First-principles data

| formula | symmetry | theory | enthalpy of formation [eV per atom] |
|---|---|---|---|
| tetragonal Bi3La4N2Sr2 | #139 | r2SCAN+rVV10 | -1.3 |
| tetragonal FeGe4La2Pt3 | #115 | r²SCAN | -0.9 |
| trigonal As2CaLaPt2 | #164 | r²SCAN | -1.3 |
| monoclinic CoLa3Ni | #12 | r²SCAN | -0.1 |
| tetragonal Ga6SnZn2 | #123 | r²SCAN | 0.1 |
| monoclinic AgPd8Zn2 | #12 | r²SCAN | -0.3 |
| monoclinic N5Ti4V | #12 | r²SCAN | -1.8 |
| monoclinic MnNa2PuSe4 | #10 | r²SCAN | -1.4 |
| monoclinic Ce5S6Y | #12 | r²SCAN | -2.3 |
| monoclinic Na2Pb3Se6Th | #12 | r2SCAN+rVV10 | -1.2 |
| orthorhombic Ag6MgZn6 | #71 | r²SCAN | -0.1 |
| Cr2(PO4)3 | P21/c | r2SCAN+U | -2.2 |
| tetragonal Al4Sc5Ti | #123 | r²SCAN | -0.4 |
| PdAgZn2 | P4/mmm | r²SCAN | -0.3 |
| monoclinic GeLa8Zn2 | #12 | r²SCAN | -0.3 |
| trigonal Ga2MgPd2Ti | #164 | r²SCAN | -0.6 |
| tetragonal Ge4Pd3Sr2Zn | #115 | r²SCAN | -0.6 |
| monoclinic CrLa2O6 | #15 | r²SCAN | -3.0 |
| monoclinic C3Mo2P3Ti4 | #15 | r²SCAN | -0.9 |
| rhombohedral K3MnSc3Te8 | #166 | r2SCAN+rVV10 | -1.2 |
| monoclinic PrSe6Tl3Tm2 | #12 | r2SCAN+rVV10 | -1.6 |
| monoclinic Ag5LaRa2S6 | #12 | r2SCAN+rVV10 | -1.2 |
| cubic FeO6PaSr2 | #225 | r2SCAN+U | -3.1 |
| monoclinic Ge4Sr3Zn2 | #12 | r²SCAN | -0.6 |